A substitutional zinc impurity at the aluminum site (Zn$_{Al}$) in Al$_2$La$_3$Mg in P4/mmm (1 in 8) was studied in OFR2 (remark: doubtful: it includes the strain energy of another functional's geometry), where its substitution energy equals 0.10 eV.
Within WC, a substitutional lithium impurity at the magnesium site (Li$_{Mg}$) in magnesium peroxide in Pa$\bar{3}$ (1 in 16) (remark: doubtful: it includes the strain energy of another functional's geometry) is found to have a substitution energy of 3.13 eV.
A substitutional arsenic impurity at the selenium site (As$_{Se}$) (site 2 of 2) in ordered Mg$_{0.5}$Zn$_{0.5}$Se in Pmc2$_1$ (1 in 16) was studied in PET-OMat-S (machine-learned potential), where its substitution energy equals 2.02 eV.
Within DFT-HSE06, Si substituting for Ge (site 3 of 3) in Sr2Pt3AgGe4 in C222 (1 in 12) is found to have a substitution energy of -0.14 eV.
Lu substituting for Pt in 1T-PtSe2 in P-3m1 (1 in 9) was studied in rVV10, where its substitution energy equals -2.07 eV.
Within vdW-DF3-opt1, a substitutional phosphorus impurity at the arsenic site (P$_{As}$) in Sr$_5$As$_3$H in P6$_3$/mcm (1 in 12) (remark: doubtful: it includes the strain energy of another functional's geometry) is found to have a substitution energy of 0.13 eV.
Within DFT-r2SCAN, a substitutional manganese impurity at the copper site (Mn$_{Cu}$) in Cu$_2$AgCo$_9$ in C2/m (1 in 8) is found to have a substitution energy of -0.39 eV.
A substitutional lanthanum impurity at the niobium site (La$_{Nb}$) in D022 niobium trialuminide (1 in 9) was studied in OFR2 (remark: doubtful: it includes the strain energy of another functional's geometry), where its substitution energy equals 2.63 eV.
A substitutional chlorine impurity at the tellurium site (Cl$_{Te}$) (next to 1 Cd, 1 Pb and 4 Sn) in SnCdPb$_2$Te$_4$ in P4mm (1 in 16) was studied in DFT-HSE06, where its substitution energy equals -0.29 eV.
A substitutional aluminum impurity at the gallium site (Al$_{Ga}$) in GaTi$_3$C in R$\bar{3}$m (1 in 7) was studied in PET-OMat-S (machine-learned potential), where its substitution energy equals 0.14 eV.
As substituting for Ge in Y5Ge3C in P63/mcm (1 in 12) was studied in PET-MAD-S 1.6 (machine-learned potential), where its substitution energy equals -1.29 eV.
A substitutional iron impurity at the ruthenium site (Fe$_{Ru}$) in Ni$_2$RuMgC in P4/mmm (1 in 6) was studied in r²SCAN+rVV10, where its substitution energy equals 0.60 eV.